the reaction cyclo[CH(CH3)CH2CH2CH2CH2]* → cyclo[C(CH3)CH2CH2CH2CH2]* + H* on Rh(100)
functional: RPBE//rev-vdW-DF2
energy of the transition state relative to the gas-phase reactant: 1.34 eV

splitting of Ir(CH₂CHCH₂)₃* into Ir(CH₂CHCH₂)₂* and CH₂CHCH₂* on the (211) face of iridium with preadsorbed hydrogen at 5.5 × 10¹⁴ cm⁻², A = 1.82 nm²
functional: optB88-vdW//rev-vdW-DF2
remark: the same calculation in rev-vdW-DF2 missed its lab check on clean surfaces' barriers; any barrier to entering the layer is left out
energy of the transition state relative to the gas-phase reactant: -3.13 eV

N(CH₃)₂ dissociation step Al(N(CH₃)₂)3* → Al(N(CH₃)₂)2* + N(CH₃)₂* on Al/Sc-terminated Al₃Sc(111), Br precoverage 7.9 nm⁻², A = 2.03 nm²
functional: RPBE//rev-vdW-DF2
remark: the surface itself rearranges; the layer rearranges into a higher form than its reference, and a lower one may exist; only an estimate, as no saddle converged
energy of the transition state relative to the gas-phase reactant: 3.25 eV

reaction CH3OH* → CH3* + OH* on Ru(10-15) precovered with 2.2 tmm per nm², 1.35 nm² cell, tmm: trimethylenemethane
functional: RPBE//rev-vdW-DF2
remark: the layer has a lower arrangement that the search missed; counts from the reactant's rearranged layer; the search may have missed a lower arrangement of the layer
energy of the transition state relative to the gas-phase reactant: 1.50 eV
energy of the transition state less that on the clean surface, both relative to the gas: 0.60 eV